gaseous RhF⁻, quartet, anion of: rhodium monofluoride by r2SCAN-D4//ωB97X-D3(BJ) (remark: the doublet is spin-contaminated, so the true gap may differ much; a ground state's spin is unsure; an electronic state is unsure) -> electronic energy of the doublet relative to the quartet 0.07 eV